First-principles data

According to SCAN, AgNaIn2Se4 (I-42m) (remark: doubtful) has a hole mass (harmonic mean over directions) of 0.391 m_e.